First-principles data

TaN in P-6m2, #187, cleavage along the (01-12) plane, WC-type structure, cut between atomic planes 0.42 Å apart, with N outermost on one side and Ta on the other, reconstructed in a cell of 2.94 × 11.69 Å by r²SCAN+rVV10 on r²SCAN geometries (remark: not checked against measurements; r2SCAN probably overstates the clean faces' magnetism) -> relaxed work of separation W_sep for the lowest-energy structure found with r2SCAN (both surfaces combined) 7.20 J m⁻²
PtSi in Pnma, cleavage on the (100) plane, MnP-type structure, axes b < a < c, cut between atomic planes 0.81 Å apart, with Si outermost on both sides by RPBE on rescaled r²SCAN geometries (remark: not checked against measurements; in r2SCAN the structure is unstable, or nearly so, even before it's strained) -> ideal work of separation to form two surfaces relaxed with (1×1) periodicity 2.51 J m⁻², rigid decohesion energy (sum over both surfaces, no relaxation) 2.89 J m⁻²
GaN in F-43m, cleavage on the (110) plane, cut between atomic planes 1.59 Å apart, with Ga and N outermost on both sides by r²SCAN+rVV10 on r²SCAN geometries (remark: not checked against measurements) -> ideal work of separation to form two surfaces relaxed with (1×1) periodicity 4.46 J m⁻², rigid decohesion energy (sum over both surfaces, no relaxation) 5.54 J m⁻², maximum traction under rigid separation (estimated at the r2SCAN peak-traction opening) 40.0 GPa
Ir in Fm-3m, #225, cleavage along a (111) plane decorated with H interstitials, 5.21 H atoms/nm² (1 per 3 primitive surface cells), charge-neutral supercell, cleaved between atomic layers 2.22 Å apart by RPBE on rescaled r²SCAN geometries (remark: not checked against measurements) -> relaxed W_sep (total for the two surfaces) 2.95 J m⁻²